Calculated properties

Within r2SCAN with HSE06 band edges, a vacant O site in monoclinic Pb$_3$GeO$_5$ (space group P2$_1$, no. 4) (site 2a at 0.12 0.69 0.89) is found to have a zero-phonon line for hole capture in charge state +1 of 1.66 eV, a lattice relaxation energy for hole capture by the +1 charge state of 0.93 eV, a mean phonon energy ħω for hole capture at q = +1 of 27 meV, a classical NMP hole-capture barrier (initial charge state +1) of 0.14 eV, a free-to-bound emission peak (radiative hole capture, initial q = +1) of 0.73 eV and a FWHM at room temperature of the luminescence from hole capture by a centre of charge +1 of 0.54 eV.

the hexagonal UCoGa(10$\bar{1}$0) surface (space group P$\bar{6}$2m, no. 189) (outermost layer half a plane of UCoGa, subsurface Ga) was studied in r2SCAN, where its Δz of surface Co (positive away from the slab center) equals -0.57 angstrom, its Δz of surface U (positive away from the slab center) equals -0.06 angstrom and its Δz of surface Ga (positive away from the slab center) equals 0.03 angstrom.

cubic Ga$_8$As$_7$P (space group F$\bar{4}$3m, no. 216) was studied in r2SCAN, where its ΔH$_f$ equals -0.5 eV/atom.

Nb at the Th position in rhombohedral thorium nitride fluoride (space group R$\bar{3}$m, no. 166) was studied in HSE06 (remark: further charges may be stable), where its (0/+) thermodynamic transition level above the valence band edge equals 2.72 eV and its (0/+) thermodynamic transition level below the conduction band edge equals 0.57 eV.